Task: estimate the HSE06-D3(BJ)//r²SCAN+rVV10 result for the etch step (*Si)2(*SiF)SiF + HF(g) → (*Si)2SiF2 + *SiHF (HF breaking the Si-Si dimer bond; biaxially strained by -2%) on (2×1) Si(100) with one fluorine atom chemisorbed on each atom of the surface dimers (cell area 1.14 nm²) (remark: r2SCAN+rVV10 missed its lab check on barriers).
Answer: activation barrier (from the adsorbed state) 1.61 eV, transition-state energy (relative to the separated reactants) 1.30 eV, reverse barrier 2.61 eV and overall barrier (largest rise from any state to a later one) 1.61 eV

Q: What does optB88-vdW//rev-vdW-DF2 give for an adlayer of Me-amd on Si-terminated MnP-type RhSi(011) (axes b < a < c) (1.58 nm² cell, Me-amd: N,N'-dimethylacetamidinate) (remark: not checked against measurements)?
A: The mean formation energy per adsorbate (0.6 per nm², against CH4(g), NH3(g) and H2(g)) is 2.45 eV, the mean formation energy per adsorbate (1.3 per nm², against CH4(g), NH3(g) and H2(g)) is 2.50 eV, the mean formation energy per adsorbate (1.9 per nm², against CH4(g), NH3(g) and H2(g)) is 2.55 eV, the mean formation energy per adsorbate (2.5 per nm², against CH4(g), NH3(g) and H2(g)) is 2.64 eV, the mean formation energy per adsorbate (3.2 per nm², against CH4(g), NH3(g) and H2(g)) is 2.74 eV and the mean formation energy per adsorbate (3.8 per nm², against CH4(g), NH3(g) and H2(g)) is 3.00 eV.

Q: What does PBEsol on HSE06 geometries give for a nearest-neighbor Al_{Hf}–F_{O} pair in monoclinic hafnium oxide (P21/c) (charge +1, spin 1/2, on the O site with 3 Hf at a mean 2.08 Å, about C1 symmetry, nucleus: Hf with 6 O at 2.02 to 2.23 Å and 1 F at 2.21 Å, 2.19 Å from the atom with the most spin) (remark: a lower, rearranged state exists)?
A: The net spin on the atom (in its Voronoi cell) is -0.003 electrons.

Q: What does r²SCAN+rVV10 give for an F atom (in C4F6; bonded to C; F-C 1.30 Å; one of 2 alike) of reacted octafluorocyclobutane (split into C4F6 (on Ti) and 2 × F (on Ti)) on TiN(100) (clean surface) (areal coverage of 0.86 per square nanometer) (remark: other products may be lower)?
A: The height above the adsorbate-free surface's top heavy atom is 4.6 Å.